{"formula": "gaseous AsO2Cl", "case": "name: chlorodioxoarsenic", "xc": "ωB97X-D3(BJ)", "zero-point energy [eV]": 0.208}